According to LAK, Ca2MgPt2 [#71] (remark: not checked against measurements) has a SF, summed over both spins of 20.7 Å⁻², a Fermi velocity averaged over the Fermi surface of 7.71 ×10⁵ m/s and a density of states at the Fermi level of 0.400 states/(eV atom).